{"formula": "Ni2 Pd1 Ru1", "sg": "P4/mmm, tetragonal", "xc": "r2SCAN", "unscreened intraband plasma energy [eV]": 5.61, "minimum unscreened ħω_p over polarizations [eV]": 4.68, "lowest plasmon energy [eV]": 8.80, "localized surface plasmon resonance quality factor −ε1/ε2 at 633 nm": 0.91, "solar absorptance of an opaque sample [%]": 21, "luminous transmittance of a 10 nm thick film [%]": 13}
{"formula": "Hf2FeAl", "sg": "P4/mmm", "xc": "r2SCAN", "magnetic moment per atom [Bohr magnetons per atom]": 0.0}